Simulation summary

Calculations on the (Y_Hf + Al_Hf) complex in monoclinic hafnium oxide in P2_1/c (charge -1, spin 1/2, about C1 symmetry) with HSE (remark: this charge is never the stable one) yield a N↑ − N↓ summed over all Al atoms of -0.01 electrons, a N↑ − N↓ summed over all Hf atoms of -0.02 electrons, a N↑ − N↓ summed over all O atoms of 1.02 electrons and a N↑ − N↓ summed over all Y atoms of 0.01 electrons.
With r2SCAN on HSE06 geometries, we obtain for the (V_O + Hf_Al) complex in corundum (alumina) (charge -1, spin 1, about C1 symmetry) (remark: the ground state is unsure) a N↑ − N↓ summed over all Al atoms of 0.52 electrons, a N↑ − N↓ summed over all Hf atoms of 0.97 electrons and a N↑ − N↓ summed over all O atoms of 0.51 electrons.
Calculations on the (Hf_Al + Be_Al) complex in wurtzite aluminum nitride (charge -1, spin 1/2, about C1 symmetry) with DD-PBE0 on HSE06 geometries yield a N↑ − N↓ summed over all Al atoms of 0.31 electrons, a N↑ − N↓ summed over all Be atoms of 0.00 electrons, a N↑ − N↓ summed over all Hf atoms of 0.39 electrons and a N↑ − N↓ summed over all N atoms of 0.29 electrons.
Calculations on the (W_Hf + Al_Zr) complex in HfZrO4 (HZO) in Pc (polar orthorhombic phase, Hf and Zr in alternate (001) planes, charge -3, spin 1, about C1 symmetry) with HSE yield a N↑ − N↓ summed over all Al atoms of 0.01 electrons, a N↑ − N↓ summed over all Hf atoms of 0.04 electrons, a N↑ − N↓ summed over all O atoms of 0.41 electrons, a N↑ − N↓ summed over all W atoms of 1.60 electrons and a N↑ − N↓ summed over all Zr atoms of -0.06 electrons.